Within DFT-r2SCAN, rhombohedral Al$_{7}$As$_{2}$Sb$_{5}$ in R3m is found to have a ρ$_{calc}$ of 4.081 g/cm3, an average nearest-neighbor distance ⟨d$_{NN}$⟩ of 2.580 Å, an a-axis lattice constant of 4.269 Å, a cell length c of 73.27 Å and an avg. NN distance at the Al site (4 neighbors) of 2.616 Å. monoclinic Ti$_{2}$CaO$_{5}$ in C2 was studied in r²SCAN+rVV10 (remark: doubtful), where its direction-averaged hole mass m$_{h}$ (harmonic mean) equals 4.872 mₑ. Cd4ZnHgSe6 in Cm was studied in SG4 (remark: doubtful: the gap is so narrow that the bands may be inverted), where its CBM effective mass equals 0.03 mₑ. Within PET-OMat-S (machine-learned potential), orthorhombic Mo$_{5}$Ta$_{3}$ in Amm2 is found to have a bulk modulus of 229 GPa. orthorhombic HgAg$_{2}$GeSe$_{2}$Te$_{2}$ in Fmm2 was studied in PET-OMAD-S (machine-learned potential), where its G$_{H}$ equals 11.39 GPa, its E$_{VRH}$ equals 31.65 GPa, its Poisson's ratio (Voigt–Reuss–Hill average) equals 0.389, its longitudinal sound velocity v$_{l}$ (polycrystalline) equals 3.093 km s⁻¹, its polycrystalline transverse sound velocity equals 1.318 km s⁻¹ and its θ$_{D}$ from the mean sound velocity equals 145.1 K. Within DFT-PBEsol, orthorhombic Ga$_{3}$AsP$_{2}$ in Cmc2$_{1}$ (remark: without LO-TO splitting) is found to have a highest optical phonon frequency at Γ of 370 cm⁻¹. Within vdW-DF3-opt2, KRhSe2 in R-3m is found to have a CBM effective mass of 0.29 mₑ. Within PET-OMat-S (machine-learned potential), triclinic ordered CuGa$_{0.5}$Al$_{0.5}$Se$_{1.5}$S$_{0.5}$ in P1 is found to have a heat of formation of -0.58 eV atom⁻¹.